DFT results

Au₂RhY [I4/mmm] / LDA / density of states within about 0.2 eV of the Fermi energy: 0.297 states/eV per atom / mean Fermi velocity ⟨vF⟩: 4.581 10⁵ m/s / Hill shear modulus: 61.68 GPa / Young's modulus (Voigt–Reuss–Hill average): 164.6 GPa / elastic stiffness c11: 219.7 GPa / elastic stiffness c12: 156.7 GPa
AsSn(101̄0) surface [P6₃/mmc], d_slab = 10.3 Å / HSE06 (remark: doubtful) / density of states within about 0.2 eV of the Fermi energy: 0.352 states/eV per atom